First-principles data

1. a-HfO2 (6.7 OH/nm²) bearing O-Ru(C6H6)(chd·H)* formed by O-H* + Ru(C6H6)(chd) → O-Ru(C6H6)(chd·H)*, reaction Ru(C6H6)(chd·H)* + H2 → Ru(chd·H)(H2)* + C6H6 (with the co-reactant's H-H bond parted), 1.19 nm² supercell: optB88-vdW//r²SCAN+rVV10 (remark: not checked against measurements; a structure isn't fully relaxed; one patch of a glass that a learned potential made) adsorbed-product state energy with respect to the isolated reactants -0.48 eV, reaction energy between isolated reactants and isolated products 0.41 eV, reaction energy for desorption of the gaseous product 0.89 eV